transition-state theory on optB88-vdW//r²SCAN+rVV10 (no better than guessing on published processes) predicts that the initial uptake of HfCl4 after the inhibitor pyridine (100 Pa; a full layer wherever it stays) on bare TiN(100) versus amorphous SiO2 with 4.1 OH per nm² (precursor at 10 Pa) (remark: r2SCAN+rVV10 missed its lab check on sticking probabilities; first steps on ideal surfaces, not a film's selectivity; one patch of a glass that a learned potential made; the limits are for a further step that takes 1 s or no time; the slab has a lower form; this approach missed its lab check on selectivity; uptake on TiN(100) is rough) has a lower limit of log10(uptake rate on TiN(100) / uptake rate on SiO2) at 250 °C of -19.8, a lower limit of log10(uptake rate on TiN(100) / uptake rate on SiO2) at 350 °C of -19.2, an upper-bound log10 uptake-rate ratio TiN(100)/SiO2 at 250 °C of -18.2 and an upper-bound log10 uptake-rate ratio TiN(100)/SiO2 at 350 °C of -15.8.

harmonic transition-state theory on r²SCAN+rVV10//rev-vdW-DF2 predicts that the surface reaction CH3CH2OH(ads) + F(ads) → CH3CH2O(ads) + HF(ads) on Rh(111) (remark: the same calculation in rev-vdW-DF2 missed its lab check on barriers; the slab's lower magnetic state isn't used) has a log10 k_b (s⁻¹ per site, unit coverages) at 300 °C of 11.4.

DFT (PBEsol) gives single-layer GeS with the SnS-type structure (at +4% strain along the zigzag axis with the other axis held, uniform polarization reversal at fixed lattice) (remark: not checked against measurements) an energy barrier for polarization reversal of 58.32 meV per 4-atom cell.

PBEsol (partly with r²SCAN force constants) + T-matrix and Boltzmann transport predicts that Ir_Al in wurtzite aluminum nitride [#186] (net charge +2 per defect, number density 1 x 10^20/cm^3, scattering by free charge carriers excluded) (remark: the same calculation in r2SCAN missed its lab check on dopants that give free carriers; the defect's scattering is probably a little low; from a small supercell, whose images affect the defect strongly) has a ⟨τ_ph-def⁻¹⟩ at 2 THz of 190 ns⁻¹, a ⟨τ_ph-def⁻¹⟩ at 3 THz of 330 ns⁻¹, a ⟨τ_ph-def⁻¹⟩ at 4 THz of 180 ns⁻¹, a ⟨τ_ph-def⁻¹⟩ at 6 THz of 81 ns⁻¹, a ⟨τ_ph-def⁻¹⟩ at 8 THz of 120 ns⁻¹ and a ⟨τ_ph-def⁻¹⟩ at 12 THz of 160 ns⁻¹.